DFT results

According to PET-OMat-S (machine-learned potential), Pt₇Cu (Fm-3m) has a formation enthalpy of -0.07 eV per atom.

At the PBE+D3(BJ) level, NbBiCl (R3m) shows a formation enthalpy of -0.46 eV per atom.

According to DFT-PBE, Hf₃GeO₈ (C2/m) has a formation enthalpy of -3.02 eV per atom.

At the SCAN level, rutile HfO₂ (remark: doubtful: it includes the strain energy of another functional's geometry) shows a formation enthalpy of -3.89 eV per atom. Experiment gives HfO2 (monoclinic, P21/c) a formation enthalpy of -1144.7 kJ/mol (298 K).

At the MACE-MPA-0 (machine-learned potential) level, TaBi₂SbO₁₀ (P4mm) (remark: doubtful: it relaxed to a cell whose proportions differ from the given one's by over 8%) shows a formation enthalpy of -1.32 eV per atom.

At the PET-OMat-S (machine-learned potential) level, beta-CuI (P6₃mc) (remark: doubtful: it includes the strain energy of another functional's geometry) shows a formation enthalpy of -0.24 eV per atom. Measurements on CuI (marshite, F-43m) find a formation enthalpy of -67.8 kJ/mol (298 K).

At the optB88-vdW level, ZrNbCN (P4mm) (P4mm order with 17% unlike pairs) (remark: doubtful: it includes the strain energy of another functional's geometry) shows a formation enthalpy of -1.20 eV per atom.

At the rev-vdW-DF2 level, GePSe₃ (C2/m) shows a formation enthalpy of -0.13 eV per atom.

According to PET-MAD-S 1.6+D3(BJ) (machine-learned potential), ordered CdSe₀.₅Te₀.₅ (P3m1) has a formation enthalpy of -0.62 eV per atom.

According to PBE+U, Sr₂VP₂O₉ (Cc) has a formation enthalpy of -3.08 eV per atom.

According to DFT-PBE, SrFePd₃C (Pnma) has a formation enthalpy of -0.01 eV per atom.

According to DFT-PBEsol, zinc-blende Si₀.₅Sn₀.₅ has a formation enthalpy of 0.14 eV per atom.

According to DFT-PBE, WAs₂ (P6₃/mmc) has a formation enthalpy of 0.05 eV per atom.

According to PBE+D3(BJ), InGe₂TaTe₈ (Cm) has a formation enthalpy of -0.13 eV per atom.

At the DFT-PBE level, Ba₃ZrTi₂O₉ (Amm2) shows a formation enthalpy of -3.15 eV per atom.

According to rev-vdW-DF2, ordered Sn₀.₆₂₅Ge₀.₃₇₅O (Cm) has a formation enthalpy of -1.26 eV per atom.

According to DFT (r2SCAN), RuNbO₄ (Cmmm) has a formation enthalpy of -2.04 eV per atom.

At the DFT-PBE level, ErFe₅Al₇ (Imm2) shows a formation enthalpy of -0.40 eV per atom.

According to rev-vdW-DF2, ordered W₀.₅Mo₀.₅Te₂ (P3m1) has a formation enthalpy of -0.15 eV per atom.

According to DFT-PBE, PtPdSi (F-43m) has a formation enthalpy of -0.68 eV per atom.

At the DFT-PBEsol level, TaNbO₅ (Cmmm) shows a formation enthalpy of -2.70 eV per atom.

At the DFT (LDA) level, Cu₂AlGaO₄ (P-3m1) (remark: doubtful: it includes the strain energy of another functional's geometry) shows a formation enthalpy of -1.95 eV per atom.

According to DFT (r2SCAN), Sc₂LuAlO₆ (R3) (remark: doubtful: it includes the strain energy of another functional's geometry) has a formation enthalpy of -3.64 eV per atom.

According to PW91, K4BiPCl12 (R-3m) (remark: doubtful: it includes the strain energy of another functional's geometry) has a formation enthalpy of -1.40 eV per atom.